According to GGA-PBEsol, AlGa3O8Rb4 (P-4m2) (remark: doubtful) has a hole mass (harmonic mean over directions) of 2.485 m_e.